DFT results

At the r2SCAN+D4 level, neutral V_N (site 2 of 6) in Ga3AlN3P in P3m1 (48-atom cell) shows a DOS within ~0.4 eV of EF of 0.108 states/eV per atom.
At the r2SCAN level, Cu_Pt in A15 Ta3Pt (1 in 8) shows a DOS within ~0.4 eV of EF of 0.908 states/eV per atom.
According to r2SCAN, Cl substituting for Se (next to 2 Ta and 1 W) in TaWS3Se in P1 (1 in 4) has a DOS within ~0.4 eV of EF of 0.339 states/eV per atom.
At the HSE06 level, Al_Ni in ZrNi2Sb in P6_3/mmc (1 in 16) shows a DOS within ~0.4 eV of EF of 0.317 states/eV per atom.
At the r2SCAN level, neutral V_P (next to 2 Mo, 1 Nb and 3 Ta) in TaNbMoP3 in Cm (36-atom cell) shows a DOS within ~0.4 eV of EF of 0.426 states/eV per atom.
According to vdW-DF3-opt1, neutral V_Cu in Ti3Cu2O in P4_132 (24-atom cell) has a DOS within ~0.4 eV of EF of 0.975 states/eV per atom.
At the mTASK level, Y3Rh9Sn3Si2 in P-62m shows a DOS within ~0.4 eV of EF of 0.238 states/eV per atom.
According to TM, Ba3Mg2Al7 in R-3m has a DOS within ~0.4 eV of EF of 0.458 states/eV per atom.
According to r2SCAN+D3(BJ)-ATM, Ta2RuAl3 in P63/mmc has a DOS within ~0.4 eV of EF of 0.606 states/eV per atom.
According to r2SCAN+rVV10, Nb_Cr in CrMnAl in I4mm (1 in 9) has a DOS within ~0.4 eV of EF of 0.587 states/eV per atom.
At the vdW-DF-cx level, O_S (site 2 of 2) in BaHf4S8 in R-3m (1 in 16) shows a DOS within ~0.4 eV of EF of 0.339 states/eV per atom.
According to PBEsol, neutral V_Pd (site 4 of 4) in Pd9AuSn2 in P4/mmm (24-atom cell) has a DOS within ~0.4 eV of EF of 0.744 states/eV per atom.
According to SOGGA11, Ga_Sb in Au3Sb2 in Ibam (1 in 12) has a DOS within ~0.4 eV of EF of 0.392 states/eV per atom.
According to r2SCAN, PtNi5Sn2 in I4/mmm has a DOS within ~0.4 eV of EF of 0.684 states/eV per atom.
At the r2SCAN level, neutral Bi_S in AuBiOS in Cmme (32-atom cell) shows a DOS within ~0.4 eV of EF of 0.158 states/eV per atom.
At the AM05 level, Ta5Si3 (pentatantalum trisilicide) in Fmmm shows a DOS within ~0.4 eV of EF of 0.361 states/eV per atom.